SrBiO2Br (space group Cmcm, #63), 300 K
functional: DFT-r2SCAN
frequency ω at which the normalized cumulative κL reaches 50%: 51 cm^-1
frequency ω at which the normalized cumulative κL reaches 90%: 353 cm^-1

TcO3F (space group P2_1/c, #14), 300 K
functional: r²SCAN+rVV10
frequency ω at which the normalized cumulative κL reaches 50%: 43 cm^-1
frequency ω at which the normalized cumulative κL reaches 90%: 216 cm^-1

WMoF6 (space group R-3, #148), 600 K
functional: r²SCAN+U
frequency ω at which the normalized cumulative κL reaches 50%: 51 cm^-1
frequency ω at which the normalized cumulative κL reaches 90%: 142 cm^-1

ZnSiN2 (space group I-42d), at 600 K
functional: DFT-r2SCAN
frequency ω at which the normalized cumulative κL reaches 50%: 75 cm^-1
frequency ω at which the normalized cumulative κL reaches 90%: 150 cm^-1

MnTaO4 (space group P-1), at 300 K
functional: r²SCAN+U
frequency ω at which the normalized cumulative κL reaches 50%: 67 cm^-1
frequency ω at which the normalized cumulative κL reaches 90%: 267 cm^-1

β-CrPO4, 600 K
functional: r²SCAN+U
frequency ω at which the normalized cumulative κL reaches 50%: 114 cm^-1
frequency ω at which the normalized cumulative κL reaches 90%: 279 cm^-1

Cu4ZrTe4 (space group I-42m, #121), 300 K
functional: r²SCAN+rVV10
frequency ω at which the normalized cumulative κL reaches 50%: 33 cm^-1
frequency ω at which the normalized cumulative κL reaches 90%: 67 cm^-1

Rb2Th2S5 (space group Cmce, #64), 300 K
functional: r²SCAN+rVV10
frequency ω at which the normalized cumulative κL reaches 50%: 35 cm^-1
frequency ω at which the normalized cumulative κL reaches 90%: 104 cm^-1